{"compound": "BaPb", "space_group": "Cmcm", "system": "(100) surface, 5.3 Å film", "method": "PBEsol", "density of states within about 0.2 eV of the Fermi level [states/eV per atom]": 1.434}
{"compound": "CdI2-type HfSe₂", "method": "LAK", "remark": "doubtful: it includes the strain energy of another functional's geometry", "energy of formation [eV/atom]": -1.4}
{"compound": "SiO2", "space_group": "C2", "system": "As substituting for O (site 5 of 5), 1 in 24", "method": "HSE06", "calculated gap between filled and empty levels [eV]": 2.578, "net spin moment of the cell [μB]": 1, "largest spin moment on one atom [μB]": 0.409}
{"compound": "cubic Rb₂GeF₆", "space_group": "Fm3̄m, #225", "method": "PBEsol", "mean electronic relative permittivity": 1.961, "long-wavelength refractive index (mean over directions)": 1.400, "birefringence (extraordinary less ordinary index)": 0.000, "experiment": "Rb2GeF6 (phase not stated): refractive index 1.3961 (at 589 nm, middle principal value)"}